Computed values

crystal, symmetry, system, method, remark, result
PrCd2, -, "(10-10) film, about 9 Å thick, with Li for the outermost Cd", MGGAC, -, density of states within about 0.2 eV of the Fermi level 0.775 states/eV per atom; spin polarisation near the Fermi level 41.85 %; largest spin moment on one atom 2.481 μB
Ti4Fe2As3, -, "(010)-oriented film, approximately 11 Å in thickness, {10-10}-oriented in the parent hexagonal frame, hafnium in place of the outermost titanium", DFT (r2SCAN), -, density of states within about 0.2 eV of the Fermi level 0.582 states/eV per atom; spin polarisation near the Fermi level -34.50 %; largest spin moment on one atom 2.685 μB
(110)-oriented PdNi2Zn3 surface, "P4/mmm, no. 123", film 7.8 angstroms in thickness, GAM, doubtful, density of states within about 0.2 eV of the Fermi level 0.605 states/eV per atom
(010)-oriented Y2IrNi surface, "P2_1/m, no. 11", film 4.1 angstroms in thickness, DFT (PBEsol), doubtful, density of states within about 0.2 eV of the Fermi level 0.826 states/eV per atom